Simulation summary

With a collision-limit estimate on ωB97M(2)//PBE0-D3(BJ), we obtain for the gas-phase reaction WF5(OMe) → WF5 + OMe (remark: not checked against measurements) a log10 k∞ (s⁻¹), upper bound, 200 °C of -22.8, a log10 k∞ (s⁻¹), upper bound, 300 °C of -15.4 and a log10 k∞ (s⁻¹), upper bound, 400 °C of -10.3. With a collision-limit estimate on ωB97M-V//PBE0-D3(BJ), we obtain for the gas-phase reaction [Ga(NH2)]2 → 2 Ga(NH2) (remark: not checked against measurements) a log10 k∞ (s⁻¹), upper bound, 200 °C of 9.4, a log10 k∞ (s⁻¹), upper bound, 300 °C of 10.9 and a log10 k∞ (s⁻¹), upper bound, 400 °C of 11.9. Calculations on the gas-phase reaction GaH3(CO) → GaH3 + CO with a collision-limit estimate on r2SCAN-D4//PBE0-D3(BJ) (remark: not checked against measurements) yield a log10 k∞ (s⁻¹), upper bound, 200 °C of 11.2, a log10 k∞ (s⁻¹), upper bound, 300 °C of 12.0 and a log10 k∞ (s⁻¹), upper bound, 400 °C of 12.5. Calculations on the gas-phase reaction HfEt(NMe2)3 → Hf(NMe2)3 + Et with a collision-limit estimate on PBE0-D3(BJ) (remark: not checked against measurements) yield a log10 k∞ (s⁻¹), upper bound, 200 °C of -13.2, a log10 k∞ (s⁻¹), upper bound, 300 °C of -7.5 and a log10 k∞ (s⁻¹), upper bound, 400 °C of -3.5. With a collision-limit estimate on r2SCAN-D4//PBE0-D3(BJ), we obtain for the gas-phase reaction AsCl2(hmds) → AsCl2 + hmds (hmds: bis(trimethylsilyl)amido) (remark: not checked against measurements) a log10 k∞ (s⁻¹), upper bound, 200 °C of -10.5, a log10 k∞ (s⁻¹), upper bound, 300 °C of -5.0 and a log10 k∞ (s⁻¹), upper bound, 400 °C of -1.2. With a collision-limit estimate on ωB97M(2)//PBE0-D3(BJ), we obtain for the gas-phase reaction Cu(hfac) → Cu + hfac (hfac: hexafluoroacetylacetonato) (remark: not checked against measurements) a log10 k∞ (s⁻¹), upper bound, 200 °C of -24.4, a log10 k∞ (s⁻¹), upper bound, 300 °C of -17.0 and a log10 k∞ (s⁻¹), upper bound, 400 °C of -11.9. Calculations on the gas-phase reaction Ga(NH2)(NMe2)2 → Ga(NH2)(NMe2) + NMe2 with a collision-limit estimate on r2SCAN-D4//PBE0-D3(BJ) (remark: not checked against measurements) yield a log10 k∞ (s⁻¹), upper bound, 200 °C of -10.7, a log10 k∞ (s⁻¹), upper bound, 300 °C of -5.3 and a log10 k∞ (s⁻¹), upper bound, 400 °C of -1.6. Calculations on the gas-phase reaction YCp2(OiPr) → YCp2 + OiPr with a collision-limit estimate on ωB97M(2)//PBE0-D3(BJ) (remark: not checked against measurements) yield a log10 k∞ (s⁻¹), upper bound, 200 °C of -34.4, a log10 k∞ (s⁻¹), upper bound, 300 °C of -25.0 and a log10 k∞ (s⁻¹), upper bound, 400 °C of -18.4. Calculations on the gas-phase reaction Ru(OAc)2 → Ru(OAc) + OAc with a collision-limit estimate on ωB97M-V//PBE0-D3(BJ) (remark: not checked against measurements) yield a log10 k∞ (s⁻¹), upper bound, 200 °C of -29.0, a log10 k∞ (s⁻¹), upper bound, 300 °C of -20.3 and a log10 k∞ (s⁻¹), upper bound, 400 °C of -14.3. Calculations on the gas-phase reaction Ru(PhEt)(chd) → Ru(PhEt) + chd (PhEt: ethylbenzene, chd: 1,3-cyclohexadiene) with a collision-limit estimate on ωB97M(2)//PBE0-D3(BJ) (remark: not checked against measurements; far from the other functionals) yield a log10 k∞ (s⁻¹), upper bound, 200 °C of -23.7, a log10 k∞ (s⁻¹), upper bound, 300 °C of -15.9 and a log10 k∞ (s⁻¹), upper bound, 400 °C of -10.5. Calculations on the gas-phase reaction Zn(nacnac)2 → Zn(nacnac) + nacnac (nacnac: N,N'-dimethyl-2,4-pentanediiminato) with a collision-limit estimate on r2SCAN-D4//PBE0-D3(BJ) (remark: not checked against measurements) yield a log10 k∞ (s⁻¹), upper bound, 200 °C of -21.5, a log10 k∞ (s⁻¹), upper bound, 300 °C of -13.9 and a log10 k∞ (s⁻¹), upper bound, 400 °C of -8.7. Calculations on the gas-phase reaction Ir(Me-amd)(C2H4)2 → Ir(Me-amd)(C2H4) + C2H4 (Me-amd: N,N'-dimethylacetamidinato) with a collision-limit estimate on r2SCAN-D4//PBE0-D3(BJ) (remark: not checked against measurements) yield a log10 k∞ (s⁻¹), upper bound, 200 °C of -5.0, a log10 k∞ (s⁻¹), upper bound, 300 °C of -0.9 and a log10 k∞ (s⁻¹), upper bound, 400 °C of 2.0. Calculations on the gas-phase reaction ScCl3(py) → ScCl3 + pyridine (py: pyridine) with a collision-limit estimate on CCSD(T)//PBE0-D3(BJ) (remark: not checked against measurements) yield a log10 k∞ (s⁻¹), upper bound, 200 °C of -2.4, a log10 k∞ (s⁻¹), upper bound, 300 °C of 1.1 and a log10 k∞ (s⁻¹), upper bound, 400 °C of 3.5. With a collision-limit estimate on CCSD(T)//PBE0-D3(BJ), we obtain for the gas-phase reaction GaH3(OMe2) → GaH3 + Me2O (remark: not checked against measurements) a log10 k∞ (s⁻¹), upper bound, 200 °C of 9.2, a log10 k∞ (s⁻¹), upper bound, 300 °C of 10.4 and a log10 k∞ (s⁻¹), upper bound, 400 °C of 11.3. With a collision-limit estimate on PBE0-D3(BJ), we obtain for the gas-phase reaction CuCl(CNMe) → CuCl + CNMe (CNMe: methyl isocyanide) (remark: not checked against measurements) a log10 k∞ (s⁻¹), upper bound, 200 °C of -6.7, a log10 k∞ (s⁻¹), upper bound, 300 °C of -2.4 and a log10 k∞ (s⁻¹), upper bound, 400 °C of 0.6. With a collision-limit estimate on ωB97M-V//PBE0-D3(BJ), we obtain for the gas-phase reaction SeF → Se + F (remark: not checked against measurements) a log10 k∞ (s⁻¹), upper bound, 200 °C of -21.5, a log10 k∞ (s⁻¹), upper bound, 300 °C of -15.1 and a log10 k∞ (s⁻¹), upper bound, 400 °C of -10.6.